With DFT (r2SCAN), we obtain for ZnInF3 (Pm-3m) a heat of formation of -2.24 eV atom⁻¹.